With ωB97M-V/SMD//B3LYP-D4 with no outer waters, we obtain for the aqueous conversion of [Bi(C2H8NO)(OH)(H2O)5]³⁺ (distorted pentagonal bipyramidal, singlet, ligand bound by 1 alcohol OH, protonated at amine N and coordinated alcohol O) to [Bi(C2H8NO)(OH)(H2O)4]³⁺ (pentagonal pyramidal, singlet, ligand bound by 1 alcohol OH, protonated at amine N and coordinated alcohol O) (balanced by liquid water; ligand, in any protonation state: ethanolamine) (remark: not checked against measurements) a standard Gibbs energy change at 25 °C of -6.9 kJ/mol.
With LC-ωPBE-D3(BJ)/SMD//B3LYP-D4 with no outer waters, we obtain for the aqueous conversion of [In(C2H3N3)2(H2O)4]³⁺ (octahedral, singlet, ligand bound by 2 ring N, protonated at ring N ×2) to [In(C2H3N3)2(H2O)5]³⁺ (pentagonal bipyramidal, singlet, ligand bound by 2 ring N, protonated at ring N ×2) (balanced by liquid water; ligand, in any protonation state: 1,2,4-triazole) (remark: not checked against measurements) a standard Gibbs energy change at 25 °C of 5.9 kJ/mol.
With r2SCAN-D4/SMD//B3LYP-D4 with no outer waters, we obtain for the aqueous conversion of C7H5NO4 (singlet, protonated at carboxyl O ×2) to C7H5NO4 (singlet, protonated at carboxyl O and ring N) (ligand, in any protonation state: dipicolinate) (remark: not checked against measurements) a standard Gibbs energy change at 25 °C of 8.9 kJ/mol.
With PBE0-D3(BJ)/SMD//B3LYP-D4 with no outer waters, we obtain for the aqueous conversion of [Pb(HO2)(OH)(H2O)2] (distorted seesaw, singlet, ligand bound by 1 O, protonated at O) to [Pb(H2O2)(OH)2] (trigonal pyramidal, singlet, ligand bound by 1 OH, protonated at O and coordinated O) (balanced by liquid water; ligand, in any protonation state: peroxide) (remark: not checked against measurements) a standard Gibbs energy change at 25 °C of -2.4 kJ/mol.
Calculations on the aqueous conversion of [Si(C3H2O4)(C3H3O4)(OH)(H2O)2] (octahedral, singlet, ligand bound by 3 carboxyl O, protonated at carboxyl O) to [Si(C3H3O4)2(OH)2] (tetrahedral, singlet, ligand bound by 2 carboxyl O, protonated at carboxyl O ×2) (balanced by liquid water; ligand, in any protonation state: malonate) with r2SCAN-D4/SMD//B3LYP-D4 with no outer waters (remark: not checked against measurements) yield a standard Gibbs energy change at 25 °C of -10.3 kJ/mol.
Calculations on the aqueous conversion of [Hf(HPO4)(OH)4(H2O)]²⁻ (octahedral, singlet, ligand bound by 1 phosphoryl O, protonated at phosphoryl O) to [Hf(HPO4)(OH)4]²⁻ (octahedral, singlet, ligand bound by 2 phosphoryl O, protonated at phosphoryl O) (balanced by liquid water; ligand, in any protonation state: phosphate) with r2SCAN-D4/SMD//B3LYP-D4 with no outer waters (remark: not checked against measurements) yield a standard Gibbs energy change at 25 °C of 10.7 kJ/mol.
Calculations on the aqueous conversion of [Zn(CHN4)(H2O)5]⁺ (octahedral, singlet, ligand bound by 1 ring N) to [Zn(CHN4)(H2O)4]⁺ (trigonal bipyramidal, singlet, ligand bound by 1 ring N) (balanced by liquid water; ligand, in any protonation state: tetrazolate) with LC-ωPBE-D3(BJ)/SMD//B3LYP-D4 with no outer waters (remark: not checked against measurements) yield a standard Gibbs energy change at 25 °C of -2.1 kJ/mol.
Calculations on the aqueous conversion of [Fe(C2H4NO2)(H2O)4]²⁺ (octahedral, sextet, ligand bound by 1 O on N and 1 carbonyl O, protonated at amide N) to [Fe(C2H5NO2)(OH)(H2O)4]²⁺ (octahedral, sextet, ligand bound by 1 carbonyl O, protonated at O on N and amide N) (balanced by liquid water; ligand, in any protonation state: acetohydroxamate) with LC-ωPBE-D3(BJ)/SMD//B3LYP-D4 with no outer waters (remark: not checked against measurements) yield a standard Gibbs energy change at 25 °C of 42.5 kJ/mol.
Calculations on the aqueous conversion of [PbF(OH)(H2O)2] (seesaw, singlet) to [PbF(OH)] (bent, singlet) (balanced with H2O(l)) with ωB97M-V/SMD//B3LYP-D4 with no outer waters (remark: not checked against measurements) yield a standard Gibbs energy change at 25 °C of -1.1 kJ/mol.
With r2SCAN-D4/SMD//B3LYP-D4 with no outer waters, we obtain for the aqueous conversion of [Cd(H2PO4)(H2O)5]⁺ (octahedral, singlet, ligand bound by 1 phosphoryl O, protonated at phosphoryl O ×2) to [Cd(H2PO4)(H2O)4]⁺ (octahedral, singlet, ligand bound by 2 phosphoryl O, protonated at phosphoryl O ×2) (balanced by liquid water; ligand, in any protonation state: phosphate) (remark: not checked against measurements) a standard Gibbs energy change at 25 °C of 10.9 kJ/mol.
With LC-ωPBE-D3(BJ)/SMD//B3LYP-D4 with no outer waters, we obtain for the aqueous conversion of [MgF(OH)(H2O)4] (distorted octahedral, singlet) to [MgF(OH)(H2O)2] (tetrahedral, singlet) (balanced by liquid water) (remark: not checked against measurements) a standard Gibbs energy change at 25 °C of -10.0 kJ/mol.
With LC-ωPBE-D3(BJ)/SMD//B3LYP-D4 with no outer waters, we obtain for the aqueous conversion of [In(C3H4N2)(OH)(H2O)4]²⁺ (octahedral, singlet, ligand bound by 1 ring N, protonated at ring N) to [In(C3H4N2)(OH)(H2O)5]²⁺ (pentagonal bipyramidal, singlet, ligand bound by 1 ring N, protonated at ring N) (balanced by liquid water; ligand, in any protonation state: imidazole) (remark: not checked against measurements) a standard Gibbs energy change at 25 °C of 22.3 kJ/mol.
Calculations on the aqueous conversion of [SrF(OH)(H2O)6] (distorted dodecahedral, singlet) to [SrF(OH)(H2O)5] (capped trigonal prismatic, singlet) (balanced with H2O(l)) with ωB97M-V/SMD//B3LYP-D4 with no outer waters (remark: not checked against measurements) yield a standard Gibbs energy change at 25 °C of 3.1 kJ/mol.
Calculations on the aqueous conversion of [In(C10H12N2O8)(H2O)2]⁻ (dodecahedral, singlet, ligand bound by 2 amine N and 4 carboxyl O) to [In(C10H12N2O8)(H2O)]⁻ (pentagonal bipyramidal, singlet, ligand bound by 2 amine N and 4 carboxyl O) (balanced by liquid water; ligand, in any protonation state: ethylenediaminetetraacetate) with r2SCAN-D4/SMD//B3LYP-D4 with no outer waters (remark: not checked against measurements) yield a standard Gibbs energy change at 25 °C of -15.7 kJ/mol.
Calculations on the aqueous conversion of [TiO(C2O4)(OH)2]²⁻ (distorted square pyramidal, singlet, ligand bound by 2 carboxyl O) to [Ti(C2O4)(OH)4]²⁻ (octahedral, singlet, ligand bound by 2 carboxyl O) (balanced by liquid water; ligand, in any protonation state: oxalate) with LC-ωPBE-D3(BJ)/SMD//B3LYP-D4 with no outer waters (remark: not checked against measurements) yield a standard Gibbs energy change at 25 °C of 20.3 kJ/mol.
Calculations on the aqueous conversion of [WO2(C2H4O2)(OH)2(H2O)] (distorted octahedral, singlet, ligand bound by 1 carboxyl O, protonated at carboxyl O) to [WO2(C2H3O2)(OH)(H2O)2] (octahedral, singlet, ligand bound by 1 carboxyl O) (balanced by liquid water; ligand, in any protonation state: acetate) with LC-ωPBE-D3(BJ)/SMD//B3LYP-D4 with no outer waters (remark: not checked against measurements) yield a standard Gibbs energy change at 25 °C of 4.7 kJ/mol.
Calculations on the aqueous conversion of [Te(OH)3(H2O)2]⁺ (distorted square pyramidal, singlet) to [Te(OH)3(H2O)3]⁺ (octahedral, singlet) (balanced with H2O(l)) with PBE0-D3(BJ)/SMD//B3LYP-D4 with no outer waters (remark: not checked against measurements) yield a standard Gibbs energy change at 25 °C of 5.2 kJ/mol.
Calculations on the aqueous conversion of [Zr(HPO4)(OH)3(H2O)2]⁻ (distorted octahedral, singlet, ligand bound by 1 phosphoryl O, protonated at phosphoryl O) to [Zr(HPO4)(OH)3(H2O)]⁻ (octahedral, singlet, ligand bound by 2 phosphoryl O, protonated at phosphoryl O) (balanced by liquid water; ligand, in any protonation state: phosphate) with PBE0-D3(BJ)/SMD//B3LYP-D4 with no outer waters (remark: not checked against measurements) yield a standard Gibbs energy change at 25 °C of 1.9 kJ/mol.
With ωB97M-V/SMD//B3LYP-D4 with no outer waters, we obtain for the aqueous conversion of [In(N2H5)(OH)(H2O)4]³⁺ (octahedral, singlet, ligand bound by 1 amine N, protonated at amine N) to [In(N2H4)(H2O)5]³⁺ (octahedral, singlet, ligand bound by 1 amine N) (balanced by liquid water; ligand, in any protonation state: hydrazine) (remark: not checked against measurements) a standard Gibbs energy change at 25 °C of -10.4 kJ/mol.
With PBE0-D3(BJ)/SMD//B3LYP-D4 with no outer waters, we obtain for the aqueous conversion of [RuF(OH)4(H2O)]²⁻ (octahedral, doublet) to [RuF(OH)4]²⁻ (square pyramidal, quartet) (balanced by liquid water) (remark: not checked against measurements) a standard Gibbs energy change at 25 °C of 16.4 kJ/mol.
Calculations on the aqueous conversion of [Mn(HO2)3(H2O)3]⁻ (distorted octahedral, sextet, ligand bound by 2 O and 1 OH, protonated at O ×2 and coordinated O) to [Mn(HO2)2(H2O2)(OH)(H2O)]⁻ (trigonal bipyramidal, sextet, ligand bound by 2 O and 1 OH, protonated at O ×3 and coordinated O) (balanced by liquid water; ligand, in any protonation state: peroxide) with LC-ωPBE-D3(BJ)/SMD//B3LYP-D4 with no outer waters (remark: not checked against measurements) yield a standard Gibbs energy change at 25 °C of -17.8 kJ/mol.
With ωB97M-V/SMD//B3LYP-D4 with 12 explicit outer waters and a learned potential's vibrations, we obtain for the aqueous conversion of [In(C3H7NO2)(OH)(H2O)4]²⁺ (octahedral, singlet, ligand bound by 1 carboxyl O, protonated at amine N) to [In(C3H7NO2)(OH)(H2O)5]²⁺ (pentagonal bipyramidal, singlet, ligand bound by 1 carboxyl O, protonated at amine N) (balanced by liquid water; ligand, in any protonation state: β-alaninate) (remark: not checked against measurements; unsure by about 10 kJ/mol) a standard Gibbs energy change at 25 °C of 29.0 kJ/mol.
Calculations on the aqueous conversion of [Hf(HO2)2(OH)2(H2O)2] (distorted pentagonal bipyramidal, singlet, ligand bound by 2 O and 1 OH, protonated at O and coordinated O) to [Hf(HO2)(O2)(OH)(H2O)2] (pentagonal bipyramidal, singlet, ligand bound by 3 O and 1 OH, protonated at coordinated O) (balanced by liquid water; ligand, in any protonation state: peroxide) with LC-ωPBE-D3(BJ)/SMD//B3LYP-D4 with no outer waters (remark: not checked against measurements) yield a standard Gibbs energy change at 25 °C of -11.1 kJ/mol.
With LC-ωPBE-D3(BJ)/SMD//B3LYP-D4 with no outer waters, we obtain for the aqueous conversion of [WO2(O2)(OH)]⁻ (roughly trigonal bipyramidal, singlet, ligand bound by 2 O) to [WO2(O2)(OH)(H2O)]⁻ (octahedral, singlet, ligand bound by 2 O) (balanced by liquid water; ligand, in any protonation state: peroxide) (remark: not checked against measurements) a standard Gibbs energy change at 25 °C of 24.1 kJ/mol.